| crystal | space group | functional | result |
|---|---|---|---|
| C₉H₁₃ClN₂O₂ | P-1 | r²SCAN+rVV10 shifted to the HSE06 gap | long-wavelength refractive index 1.82; ion-clamped dielectric constant 3.33; index of refraction n for 589 nm light 1.94; double refraction at long wavelengths 0.379; 589 nm birefringence 0.413; photon energy hν at the 1 per micron onset of direct absorption 2.75 eV |
| LaCu | Pm-3m | r2SCAN meta-GGA | nearest-neighbour La–Cu distance 3.16 angstrom |